ZnGeTe2 (P3m1)
functional: r2SCAN+rVV10
static dielectric constant κ: 28

Sb2Se2S (P21/m)
functional: DFT (PBEsol)
static dielectric constant κ: 71

LiSrSb (Pnma)
functional: r2SCAN+rVV10
static dielectric constant κ: 16

Ac2MgSi3O10 (P-1)
functional: r2SCAN meta-GGA
static dielectric constant κ: 20

Na2Pd(CN)4 (I41/a)
functional: HSE06 hybrid DFT
static dielectric constant κ: 6

PaBO4 (I41/amd)
functional: r2SCAN meta-GGA
static dielectric constant κ: 30

Na2Li4Br3Cl3 (P1)
functional: r2SCAN meta-GGA
static dielectric constant κ: 5

hexagonal SmPO4
functional: r2SCAN meta-GGA
static dielectric constant κ: 8
expt.: SmPO4 (P21/c): static permittivity = 11.1 (ceramic, at microwave frequency)

BeF2 (P63mc)
functional: r2SCAN+rVV10
static dielectric constant κ: 3

TlNi2S3 (P-3m1)
functional: r2SCAN meta-GGA
static dielectric constant κ: 27

BiCu2SbSe4 (Pmn21)
functional: r2SCAN meta-GGA
static dielectric constant κ: 14

K3CuI4 (I-43m)
functional: r2SCAN+rVV10
static dielectric constant κ: 6

BaBO2(OH) (P21/c)
functional: r2SCAN meta-GGA
static dielectric constant κ: 10

B-V2O5
functional: r2SCAN+rVV10
static dielectric constant κ: 84
expt.: V2O5 (Pmmn): static permittivity = 14

CaTiO3 (R-3)
functional: HSE06 hybrid DFT
static dielectric constant κ: 18
expt.: CaTiO3 (Pnma): static permittivity = 170

Cs3LaI4Br2 (P-4)
functional: r2SCAN+rVV10
static dielectric constant κ: 7